Calculated properties

* Co_n (n = 4) on an α-cristobalite SiO2(101) slab with 4.9 surface Si-H bonds per nm², energetically preferred 3D or upright adsorption geometry: r²SCAN+rVV10 shortest Co-Co internuclear distance in the cluster 2.23 Å, shortest adsorbate–H(surface) distance 1.53 Å, Bader charge transfer from the cluster to the support (positive when the cluster loses electrons) 0.22 e, cluster net spin magnetic moment from Hirshfeld analysis 6.5 μB, adhesion energy of the cluster to the support, without cluster relaxation energy (positive = attractive) 2.43 eV